Al2Ga2NPSb2 (No. 3); DFT-r2SCAN (remark: doubtful: the cell and its end members may not have kept one structure); energy of mixing from GaAlPSb and GaAlNSb in the P2221 structure: 29.30 meV/atom